DFT results

## Ba2SrReO6 (space group R-3)
r2SCAN meta-GGA results
effective density of valence states at 300 K: 5.5e+20 per cm³
distance to the next valence band of its spin: 2.58 eV
distance to the valence top of the other spin: 2.58 eV

## C6H10GdN3O11P2 (space group C2/c)
r2SCAN+rVV10 results
effective density of valence states at 300 K: 7.4e+20 per cm³
distance to the next valence band of its spin: 0.00 eV
distance to the valence top of the other spin: 0.03 eV

## ZnFeVO4 (space group C2/m)
r2SCAN+U results
effective density of valence states at 300 K: 7.7e+19 per cm³
distance to the next valence band of its spin: 0.03 eV
distance to the valence top of the other spin: 1.24 eV

## Mn5Nb(PO4)6 (space group P1)
r2SCAN+U results
effective density of valence states at 300 K: 8.1e+19 per cm³
distance to the next valence band of its spin: 0.33 eV
distance to the valence top of the other spin: 0.12 eV

## Tl2HgNpCl6 (space group R3)
r2SCAN+rVV10 results
effective density of valence states at 300 K: 1.7e+20 per cm³
distance to the next valence band of its spin: 0.08 eV
distance to the valence top of the other spin: 0.29 eV

## RaCrF6 (space group C2/m)
r2SCAN+U results
effective density of valence states at 300 K: 2.9e+20 per cm³
distance to the next valence band of its spin: 0.04 eV
distance to the valence top of the other spin: 1.27 eV

## NaAg2EuF8 (space group I422)
r2SCAN meta-GGA results
effective density of valence states at 300 K: 9e+20 per cm³
distance to the next valence band of its spin: 0.00 eV
distance to the valence top of the other spin: 0.53 eV

## C30H24Mo4N6Ni2O14 (space group P-1)
r2SCAN+rVV10 results
effective density of valence states at 300 K: 2.1e+20 per cm³
distance to the next valence band of its spin: 0.13 eV
distance to the valence top of the other spin: 0.32 eV

## Mg3Ti4(PO4)6 (space group P-1)
r2SCAN+U results
effective density of valence states at 300 K: 1.3e+21 per cm³
distance to the next valence band of its spin: 0.00 eV
distance to the valence top of the other spin: 2.44 eV

## ZnVTeO6 (space group C2/c)
r2SCAN meta-GGA results
effective density of valence states at 300 K: 6.4e+20 per cm³
distance to the next valence band of its spin: 0.00 eV
distance to the valence top of the other spin: 1.51 eV

## KPuTiO5 (space group C2/c)
r2SCAN meta-GGA results
effective density of valence states at 300 K: 9.1e+19 per cm³
distance to the next valence band of its spin: 0.16 eV
distance to the valence top of the other spin: 1.06 eV

## TlSn2VCl8 (space group P-1)
r2SCAN+U+rVV10 results
effective density of valence states at 300 K: 1.8e+20 per cm³
distance to the next valence band of its spin: 0.15 eV
distance to the valence top of the other spin: 0.22 eV